Simulation summary

[r2SCAN+rVV10] Cs2NaUCl6 (Fm-3m, cubic): ρ_calc = 3.85 g/cc, cohesive energy (E_coh) = 3.99 eV per atom